{"formula": "monoclinic PdAu4In(100) surface", "sg": "C2/m, #12", "case": "4.3 Å film", "xc": "r2SCAN meta-GGA", "vacuum work function [eV]": 5.1}
{"formula": "RhSb", "case": "(001) film, about 10 Å thick", "xc": "HSE06 hybrid DFT", "theoretical E_g [eV]": 0.0}